Computed values

Task: estimate the r²SCAN+rVV10 result for TiTaFeNi (F4̄3m, #216) (remark: doubtful).
Answer: volume per atom 13.8 Å³ per atom

Q: What does optPBE-vdW give for C₄H₈N₂Se₄ (C2/m, #12)?
A: The volume per atom is 16.2 Å³ per atom.

Experimentally, Ar (fcc, Fm-3m) has a band gap of 14.19 eV.
Q: What does HSEsol give for hcp Ar (P63/mmc)?
A: The calculated lowest direct band-gap energy E_dir is 10.19 eV.

Task: estimate the DFT (PBEsol) result for SrNbB₄ (P6/mmm, #191).
Answer: formation energy from the elements -0.45 eV per atom

Task: estimate the hybrid DFT (HSE06) result for Mg₂AsN₃ (Cmc2₁, #36).
Answer: calculated lowest direct band-gap energy E_dir 4.280 eV and median energy of optical transitions 9.714 eV

Q: What does DFT (PBEsol) give for IrRu4Ag (P3m1)?
A: The elastic stiffness c33 is 469.1 GPa, the elastic stiffness c44 is 76.81 GPa, the isotropic Poisson ratio (VRH) is 0.302, the polycrystalline longitudinal sound velocity is 5.713 km/s, the speed of sound (shear waves, polycrystal) is 3.041 km/s and the θ_D from elastic constants is 419.9 K.

Task: estimate the DFT (r2SCAN) result for TiNb₄C₄ (I4/m, #87).
Answer: density of states within about 0.2 eV of the Fermi energy 0.449 states/eV per atom

Q: What does DFT (r2SCAN) give for Ba₂SrIrSe₆ (Fm3̄m, #225)?
A: The density is 5.697 g/cm^3, the nearest-neighbor distance averaged over all atoms is 2.755 angstrom, the lattice parameter a is 10.62 angstrom and the first-shell ⟨d⟩ at the Se site is 2.452 angstrom.